First-principles data

Compound	Symmetry	Case	Method	Remark	Result
gallium scandium aluminum nitride GaScAl2N4	Cm	-	PBEsol	-	polycrystalline longitudinal sound velocity 9.372 km s⁻¹; speed of sound (shear waves, polycrystal) 5.553 km s⁻¹; θD from elastic constants 869.6 K
Hf4PtCo	P4/mmm	-	HSE06	-	electronic density of states near the Fermi level (within about 0.2 eV) 0.496 states/eV per atom; DOS spin polarization near EF -10.57 %; GH 71.41 GPa; VRH Young's modulus 182.2 GPa; c11 236.9 GPa; c12 78.78 GPa
sodium selenide NaSe	P-1	-	HSE06	-	calculated energy gap 2.05 eV
VFe4	I4/mmm	-	PBEsol	doubtful	speed of sound (shear waves, polycrystal) 3.505 km s⁻¹; θD from elastic constants 520.2 K
Sc-Pd-Cu compound ScPd2Cu	I4/mmm	-	PBEsol	-	average volume per atom 14.8 Å3/atom
MgZn4Se2Te3	I-4m2	-1.2% strain applied along the [001] axis	PBEsol	-	E(ε) − E(0) 0.467 meV atom⁻¹; stress along the uniaxial loading direction (positive for tension) -0.451 GPa
silver lithium telluride AgLiTe	Pnma	-	r²SCAN	without LO-TO splitting	highest Γ-point phonon frequency 319 cm-1
LiC2HO2	P-1	+1.5% strain applied along the [100] axis	PET-MAD-S 1.6 (machine-learned potential)	-	E(ε) − E(0) 0.244 meV atom⁻¹; stress along the uniaxial loading direction (positive for tension) 0.576 GPa